DFT results

formula & space group & system & method & remark & result \\
\hline
MgCu2SiSTe3 & No. 8 & - & HSE06 & doubtful & mean electron mass 0.20 m_e \\
monoclinic LaTaO4 & - & point defect C_O (site 3 of 4), 3.12% C & TASK & - & net spin moment of the cell 2 μB; largest spin moment on one atom 0.775 μB \\